Calculated properties

Formula & Symmetry & System & Functional & Remark & Result & measured \\
\hline
Cu$_2$LaF$_6$(010) slab & C2/m & 8.1 Å film & DFT-r2SCAN & - & E$_{vac}$ − E$_{CBM}$ 4.57 eV & - \\
cesium nonachlorodibismuthate & P321 & bismuth-site cadmium, 1 in 4 & DFT-r2SCAN & doubtful & substitutional energy 1.38 eV & - \\
NbAg$_3$Se$_2$Te$_2$ & Cmm2 & neutral antisite silver on the niobium sublattice, 32-atom cell, from the pure elements & DFT-HSE06 & doubtful: it includes the strain energy of another functional's geometry & formation enthalpy 5.38 eV & - \\
FeScSi(100) slab & I4/mmm & 3.8 Å film & PBEsol+SOC & - & surface energy per unit area 2.24 J m⁻² & - \\
SnGe3S4Se2Te2 & Cm & - & r2SCAN+D3(BJ) & - & cell volume per atom 24.7 Å³ per atom & - \\
AlZr$_3$C$_2$ MAX phase & - & aluminum-site indium, 1 in 6 & DFT-r2SCAN & - & electronic density of states near the Fermi level (within about 0.4 eV) 0.267 states/eV per atom & - \\
SnCuRhTi & F$\bar{4}$3m & neutral antisite titanium on the copper sublattice, 32-atom cell & DFT-r2SCAN & - & average nearest-neighbor outward relaxation at the defect site 0.040 Å; greatest distance moved by any host atom 0.064 Å & - \\
MgAlGaO4 & Cm & - & DFT-PBEsol & - & total (electronic + ionic) dielectric constant 9.6 & - \\
In$_3$AsS$_2$(001) slab & Immm & 11.9 Å film & PET-MAD-S 1.6 (machine-learned potential) & - & surface energy per unit area 0.50 J m⁻² & - \\
Mn$_{16}$SiGe & C2/m & - & DFT-r2SCAN & doubtful: a missing or small moment may come from starting with too little spin, or none & E$_f$ 0.38 eV per atom & - \\
Mg3ZnS2Se2 & Pm & - & DFT-PBEsol & - & average distance from Zn to its 4 nearest neighbors 2.385 Å; average distance from Mg to its 4 nearest neighbors 2.509 Å & - \\
Li$_4$HF$_3$ & Pm$\bar{3}$m & fluorine-site oxygen, 1 in 12 & DFT (LDA) & doubtful: it includes the strain energy of another functional's geometry & substitutional energy 3.92 eV & - \\
Al$_2$CoFe & I4$_1$/amd & - & LDA (VWN) & - & electronic density of states near the Fermi level (within about 0.4 eV) 0.806 states/eV per atom; spin polarisation in the vicinity of the Fermi level -31.46 %; largest on-site spin moment 0.481 Bohr magnetons & - \\
Rh$_5$Y$_4$Ca & P4/mmm & - & DFT-PBEsol & - & elastic stiffness c33 151.7 GPa; elastic stiffness c44 38.52 GPa; Poisson's ratio (Hill) 0.342; longitudinal acoustic velocity (polycrystalline average) 4.481 km s⁻¹; transverse elastic wave velocity in the polycrystal 2.197 km s⁻¹; Debye temperature derived from elastic moduli 273.6 K & - \\
K4TlInCl6 & C2/m & - & MACE-MPA-0 (machine-learned potential) & - & Voigt–Reuss–Hill shear modulus 8.36 GPa; Hill-averaged Young's modulus 21.61 GPa; ω$_{max}$(Γ) of the simulation cell 143.1 cm^-1; alloy formation enthalpy from the Immm parent compounds K$_2$TlCl$_3$ and K$_2$InCl$_3$ 0.066 meV/atom; Poisson's ratio (Hill) 0.292; longitudinal acoustic velocity (polycrystalline average) 3.179 km s⁻¹ & - \\
Ga$_3$InPAs$_3$ & Pmm2 & neutral phosphorus vacancy, 32-atom cell, from the pure elements & r2SCAN+D4 & - & formation enthalpy 3.04 eV & - \\
Cu$_8$Pt & I4/mmm & neutral interstitial oxygen, 27-atom cell, from the pure elements & DFT-PBEsol & - & formation enthalpy 0.31 eV & - \\
Sc3RhNi2Sn3 & P-62m & (10-10) surface, 18.8 Å film & DFT-PBEsol & - & work function Φ 3.84 eV & - \\
NaCuHgGeS4 & C2 & - & WC & doubtful: it includes the strain energy of another functional's geometry & alloy formation enthalpy from the I$\bar{4}$2m parent compounds Na$_2$HgGeS$_4$ and Cu$_2$HgGeS$_4$ 10.17 meV/atom & - \\
SnInNi$_2$Co$_2$Sb$_2$ & Pmm2 & - & HISS & - & calculated energy gap 0.00 eV & - \\
Ga$_2$In$_3$Te$_5$ & C2/m & neutral antisite tellurium on the indium sublattice (site 2 of 2), 30-atom cell & DFT-HSE06 & - & electronic density of states near the Fermi level (within about 0.4 eV) 0.369 states/eV per atom & - \\
HgSnSe & P3m1 & (11-20) surface, 4.1 Å film & TASK & - & E$_{vac}$ − E$_{CBM}$ 3.08 eV & - \\
CoLiCs$_2$C$_6$N$_6$ & Fm$\bar{3}$m & neutral carbon self-interstitial, 32-atom cell, from the pure elements & revTPSS & doubtful: it includes the strain energy of another functional's geometry & formation enthalpy 7.10 eV & - \\
NbRu2Al & Fm-3m & Sb substituting for Ru, 1 in 16 & DFT-r2SCAN & - & electronic density of states near the Fermi level (within about 0.4 eV) 0.440 states/eV per atom & - \\
NbTa$_2$Ti$_3$GeSi$_2$ & Amm2 & - & HISS+SOC & - & calculated energy gap 0.00 eV & - \\
NbW2MoS8 & Imm2 & Ga substituting for W, 1 in 4 & r2SCAN+D3(BJ) & - & unit-cell parameter a 3.260 Å; unit-cell edge length b 24.27 Å; lattice parameter c 5.648 Å; mean dopant–neighbour distance over the 6 closest atoms 2.458 Å; change in cell volume per atom 2.332 % & - \\
Bi4SnSiO10 & Cm & - & SCAN & - & harmonic mean of the directional hole effective masses 1.465 m_e & - \\
alpha-arsenic tritelluride & C2/m & - & DFT (LDA) & - & calculated largest gap near E$_F$ 0.456 eV; calculated E$_{LUMO}$ − E$_{HOMO}$ 0.456 eV & band gap 1.0 eV (monoclinic, 0 K) \\
La4As2SbBi & P2/m & neutral La vacancy (next to 3 As, 2 Bi and 1 Sb), 32-atom cell, from the pure elements & r2SCAN+SOC & doubtful: it includes the strain energy of another functional's geometry & formation enthalpy 5.64 eV & - \\
ZnRu$_2$O$_6$ & P4$_2$/mnm & - & DFT-r2SCAN & - & electronic density of states near the Fermi level (within about 0.4 eV) 0.560 states/eV per atom & - \\
Ca3PdGa3Ge2 & P31m & neutral Pd-on-Ge antisite, 54-atom cell, from the pure elements & DFT-HSE06 & doubtful: it includes the strain energy of another functional's geometry & formation enthalpy -0.60 eV & - \\
GaInSe$_2$ & Pmm2 & 2D slab, 1 layer & r2SCAN+D3(BJ) & - & E$_{vac}$ − E$_{CBM}$ 3.94 eV & - \\